Computed values

PBEsol gives the (110) face of 3C-aluminum nitride (15.5 Å film) a calculated band-gap energy of 2.77 eV. When bulk AlN (zincblende, F-43m) is measured, the band gap is 5.34 eV.
PBEsol predicts that an In-for-Cd substitution (site 2 of 2) in CdZnO2 in P3m1, trigonal (1 in 8) has a substitutional energy of -1.43 eV.